Computed values

Task: estimate the PBEsol+D3(BJ) result for CsCdP (No. 194).
Answer: volume 30 Å^3/atom

Task: estimate the DFT-PBEsol result for BiAsO$_{4}$ (bismuth orthoarsenate) (No. 60).
Answer: static ε$_{r}$ 38

Q: What does PBEsol+U give for Cu$_{2}$YBiO$_{6}$ (No. 146) (remark: doubtful: the run may have ended in a false, metastable or unconverged electronic or spin state)?
A: The maximum atom-resolved spin moment is 0.033 μB.

Q: What does PET-OMat-S (machine-learned potential) give for Ba2ZrS2Te2 (I4/mmm) (remark: without LO-TO splitting)?
A: The highest phonon wavenumber at q = 0 (without LO–TO splitting) is 289 cm⁻¹.

Task: estimate the DFT-r2SCAN result for Sr3PbSe4 (P4/mmm) (-0.5% biaxial strain in the (001) plane).
Answer: strain energy 0.577 meV/atom and half-trace of the in-plane stress tensor (compression negative) -0.617 GPa

Task: estimate the DFT (LDA) result for Ga$_{7}$NP$_{3}$Sb$_{3}$ (No. 160) (fixed Ga$_{7}$NP$_{3}$As$_{3}$ cell).
Answer: density of states N(E) averaged over approximately E$_{F}$ ± 0.4 eV 0.134 states/eV per atom

Q: What does BEEF-vdW give for Ca$_{4}$GeAs (No. 123) (fixed Ca$_{4}$SnAs cell)?
A: The density of states N(E) averaged over approximately E$_{F}$ ± 0.2 eV is 0.502 states/eV per atom.

Task: estimate the DFT-PBEsol result for Ca$_{2}$Co$_{4}$B$_{4}$ON (No. 65) (uniaxial strain ε = -1.2% along [100]).
Answer: lowest optical phonon frequency at Γ (imaginary shown as negative) 174.1 cm⁻¹

Q: What does DFT-HSE06 give for Mo$_{7}$Al (No. 65)?
A: The E$_{f}$ is 0.0 eV per atom.

Task: estimate the DFT-PBEsol result for Sc$_{5}$Pd (No. 12).
Answer: bulk elastic modulus 66 GPa

Q: What does DFT-PBEsol give for BaAl3Si (I4mm)?
A: The bulk elastic modulus is 60 GPa.

Task: estimate the DFT (LDA) result for Rh$_{10}$ZnCd (No. 139) (remark: doubtful: it includes the strain energy of another functional's geometry).
Answer: E$_{f}$ 0.0 eV per atom

Task: estimate the WC result for Ca$_{2}$Pt$_{2}$Sn (No. 71).
Answer: density of states N(E) averaged over approximately E$_{F}$ ± 0.2 eV 0.505 states/eV per atom

Q: What does PET-OMat-S (machine-learned potential) give for Si$_{3}$C (No. 115) ((001) plane strained biaxially by +1.6%)?
A: The volume is 15 Å^3/atom.

Task: estimate the G0W0+BSE result for Na$_{2}$MgHgF$_{6}$ (No. 146) (uniaxial strain ε = -0.5% along [1$\bar{1}$00]).
Answer: ground-state direct-exciton binding energy 1.797 eV, spectral position of the lowest-energy bright exciton 4.974 eV and index of refraction n at a wavelength of 589 nm accounting for electron-hole attraction 1.523

Task: estimate the HISS result for Nb$_{3}$Mn$_{2}$Ag (No. 123).
Answer: calculated energy band gap 0.0 eV

Q: What does DFT (LDA) give for Cs2YLuS4 (P-3m1)?
A: The E$_{f}$ is -2.0 eV per atom.

Task: estimate the DFT-PBEsol result for CuNbO3 (C2/m) (+3% biaxial strain in the (100) plane, other dimensions held) (remark: doubtful).
Answer: average electronic part of the relative permittivity 6.236 and orientationally averaged refractive index in the long-wavelength limit 2.497

Q: What does rSCAN give for BaMgAg (No. 139)?
A: The density of states N(E) averaged over approximately E$_{F}$ ± 0.2 eV is 0.749 states/eV per atom.

Q: What does DFT (LDA) give for HfZr3Se6Te2 (P3m1) (+0.75% biaxial strain in the (0001) plane)?
A: The calculated energy band gap is 0.0 eV.

Task: estimate the r2SCAN+rVV10 result for SbScSe2Te (Cm).
Answer: calculated energy band gap 0.8 eV

Task: estimate the DFT-r2SCAN result for In$_{5}$Al$_{2}$P$_{4}$As$_{3}$ (No. 160).
Answer: calculated energy band gap 1.0 eV

Task: estimate the DFT-PBEsol result for V3SnN (Pm-3m).
Answer: density of states N(E) averaged over approximately E$_{F}$ ± 0.2 eV 1.066 states/eV per atom, shear modulus (VRH average) 92.33 GPa, E$_{Hill}$ 242.7 GPa, C11 367.9 GPa, C12 142.6 GPa and C44 80.80 GPa

Q: What does DFT-r2SCAN give for ZrIrAgIn (No. 216)?
A: The crystallographic density D$_{x}$ is 11.57 g/cm³, the mean NN distance is 2.868 Å, the lattice parameter a is 6.623 Å and the average distance from the Ag site to its 8 nearest neighbors is 2.868 Å.

Task: estimate the DFT (LDA) result for CdZn$_{3}$S$_{4}$ (No. 38) ((001) plane strained biaxially by -0.8%).
Answer: volume 20 Å^3/atom

Task: estimate the DFT-PBEsol result for PdNiGe (No. 129) (uniaxial strain ε = +0.5% along [110]).
Answer: lowest optical phonon frequency at Γ (imaginary shown as negative) 98.81 cm⁻¹

Q: What does DFT-HSE06 give for La2AgCu (Amm2)?
A: The calculated energy band gap is 0.0 eV.

Task: estimate the DD-PBE0 result for LuAlO$_{3}$ (lutetium orthoaluminate) (No. 155).
Answer: calculated minimum vertical band gap 7.122 eV

Q: What does DD-RSH-CAM give for Zr$_{2}$TaNbO$_{8}$F$_{2}$ (No. 3) (+2.25% biaxial strain parallel to (001), zero out-of-plane strain)?
A: The calculated energy band gap is 6.3 eV.

Q: What does DFT-PBEsol give for CdSnS2 (P4/mmm)?
A: The lowest optical phonon frequency at Γ (imaginary shown as negative) is 52.46 cm⁻¹.

Q: What does DFT-r2SCAN give for Ge5HfN8 (R-3m)?
A: The hole effective mass (harmonic mean over directions) is 0.446 m₀.

Task: estimate the WC result for c-Zr3N4 (I-43d) (-2% biaxial strain in the (001) plane).
Answer: calculated energy band gap 0.5 eV
As measured, unstrained Zr3N4 (cubic (c-Zr3N4), I-43d) has a band gap of 1.6 eV.